First-principles data

Ge2 Pd3 Si1 Ti3(10-10) surface (P-62m, hexagonal), 11.3 Å film | AM05 | calculated Eg: 0.00 eV
ScAuIn (P-6m2), (11-20) surface, 7.0 Å film | HISS | calculated Eg: 0.00 eV
Pt1 Ta5(110) surface (C2/m, monoclinic), 12.7 Å film | DFT-HSE06 | calculated Eg: 0.00 eV
MgY3Ir2 (P4/mmm), (110) surface, 9.8 Å film | DFT-r2SCAN | calculated Eg: 0.00 eV
Co3 Ge3 Ti2 W1(010) surface (Amm2, orthorhombic), 5.2 Å film | HSEsol | calculated Eg: 0.00 eV
Sc2NiAg (P4/mmm), (110) surface, 6.7 Å film | DFT-HSE06 | calculated Eg: 0.00 eV
Ag1 As1 O3(110) surface (C2/m, monoclinic), 16.3 Å film | DFT-HSE06 | calculated Eg: 2.17 eV
As2 Ga5 N2 P1(11-20) surface (R3m, rhombohedral), 3.6 Å film | DFT-PBEsol | calculated Eg: 1.98 eV
Ca2Pd6Sb (C2/m), (100) surface, 9.5 Å film | DFT-r2SCAN | calculated Eg: 0.00 eV
Al1 Ir1 Ni1 Y2(100) surface (Imm2, orthorhombic), 8.3 Å film | DFT-r2SCAN | calculated Eg: 0.00 eV
Au1 Ga1 Mg2 Se4(100) surface (I-42m, tetragonal), 11.9 Å film | DFT-HSE06 | calculated Eg: 2.15 eV
ordered ZnTe0.75Se0.25 (I4mm, tetragonal) | DFT-HSE06 | calculated Eg: 1.69 eV
Ni1 Sn4(100) surface (P4/nbm, tetragonal), 6.3 Å film | DFT-HSE06 | calculated Eg: 0.00 eV
Cs1 K1 Te1 (P4/nmm, tetragonal) | evGW0@r2SCAN | calculated Eg: 3.30 eV
As2 Cu2 La1 Sr1(11-20) surface (P-3m1, trigonal), 6.2 Å film | r2SCAN+SOC | calculated Eg: 0.00 eV
LaLuTa2N4O2 (Fmm2) | DFT-HSE06 | calculated Eg: 2.02 eV
Ag5 Pd1 (Cmmm, orthorhombic) | DFT-HSE06 | calculated Eg: 0.00 eV
Ti2WAl (P4/mmm), (110) surface, 6.8 Å film | DFT-HSE06 | calculated Eg: 0.00 eV
Ba5 Ga1 Mg4, film with its surfaces parallel to the (110) planes, about 9 Å thick ({110} on the underlying cubic axes) | HSEsol | calculated Eg: 0.00 eV
Hf1 S4 Se2 Sn1 Ti1 (Cm, monoclinic) | r2SCAN+D3(BJ) | calculated Eg: 0.59 eV
Cd2Hg2ZnTe5 (I-4m2) | HSEsol | calculated Eg: 0.72 eV
CaPdBi, (100) film, about 11 Å thick (on the ordered crystal's own axes) | HSE12 | calculated Eg: 0.00 eV
C2 Mn1 Sc2 (C2/m, monoclinic) | DFT-HSE06 | calculated Eg: 0.00 eV
Au1 Br1 Ca2 O2(11-20) surface (R-3m, rhombohedral), 9.4 Å film | DFT-HSE06 | calculated Eg: 3.46 eV